Simulation summary

r2SCAN gives Ag2Au (I4/mmm, tetragonal) (+3% biaxial strain in the (001) plane) (remark: doubtful) a strain energy per atom of 4.630 meV atom⁻¹. PET-OMAD-S (machine-learned potential) predicts that GaAl2B2Sb5 (Imm2, orthorhombic) has a formation enthalpy of 0.19 eV/atom. MS0 gives K2LiOCl (P4/mmm) a calculated minimum vertical band gap of 3.208 eV. MACE-MPA-0 (machine-learned potential) predicts that Ag3SbO4 (R3c) (remark: doubtful; without LO-TO splitting) has a highest optical phonon frequency at Γ of 600 cm^-1.